{"formula": "ScFeGa", "sg": "Amm2", "xc": "r²SCAN", "(ρλ)_max (worst transport axis) [×10⁻¹⁶ Ω m²]": 41.4, "spin polarisation of the current [%]": 25}
{"formula": "Pt12Cu3Ga", "sg": "P4/mmm", "xc": "r²SCAN", "(ρλ)_max (worst transport axis) [×10⁻¹⁶ Ω m²]": 10.4}
{"formula": "ZrTa4Ru5", "sg": "P4/mmm", "xc": "r²SCAN", "(ρλ)_max (worst transport axis) [×10⁻¹⁶ Ω m²]": 18.5, "spin polarisation of the current [%]": 0.0}
{"formula": "Fe2RuRh9", "sg": "P4/mmm", "xc": "r²SCAN", "(ρλ)_max (worst transport axis) [×10⁻¹⁶ Ω m²]": 16.8}
{"formula": "Ba2AgZn", "sg": "P4/mmm", "xc": "r²SCAN", "(ρλ)_max (worst transport axis) [×10⁻¹⁶ Ω m²]": 13.1}
{"formula": "Sr2Rh4InSn3", "sg": "P-4m2", "xc": "r²SCAN", "(ρλ)_max (worst transport axis) [×10⁻¹⁶ Ω m²]": 30.3}
{"formula": "BaPdZn", "sg": "P6_3/mmc", "xc": "r²SCAN", "(ρλ)_max (worst transport axis) [×10⁻¹⁶ Ω m²]": 26.8}
{"formula": "NiRhSn2", "sg": "Pnnm", "xc": "r²SCAN", "(ρλ)_max (worst transport axis) [×10⁻¹⁶ Ω m²]": 20.9}
{"formula": "K3NaMn2Cl9", "sg": "P-3m1", "xc": "r2SCAN+U+rVV10", "(ρλ)_max (worst transport axis) [×10⁻¹⁶ Ω m²]": 388, "spin polarisation of the current [%]": 100}
{"formula": "ScIr5P", "sg": "P4/mmm", "xc": "r²SCAN", "(ρλ)_max (worst transport axis) [×10⁻¹⁶ Ω m²]": 10.1}
{"formula": "TbTi2Ga4", "sg": "I4/mmm", "xc": "r²SCAN", "(ρλ)_max (worst transport axis) [×10⁻¹⁶ Ω m²]": 26.3}
{"formula": "Pd12Bi3Te", "sg": "P4/mmm", "xc": "r²SCAN", "(ρλ)_max (worst transport axis) [×10⁻¹⁶ Ω m²]": 29.5}
{"formula": "La2Ru2Zn2C", "sg": "C2/m", "xc": "r²SCAN", "(ρλ)_max (worst transport axis) [×10⁻¹⁶ Ω m²]": 28.3}
{"formula": "Ca2Rh2In", "sg": "C2/c", "xc": "r²SCAN", "(ρλ)_max (worst transport axis) [×10⁻¹⁶ Ω m²]": 29.2}
{"formula": "Yb5Ge3", "sg": "P63/mcm", "xc": "r²SCAN", "(ρλ)_max (worst transport axis) [×10⁻¹⁶ Ω m²]": 76.0, "spin polarisation of the current [%]": 53}
{"formula": "PdPtSb", "sg": "P4/nmm", "xc": "r²SCAN", "(ρλ)_max (worst transport axis) [×10⁻¹⁶ Ω m²]": 11.4}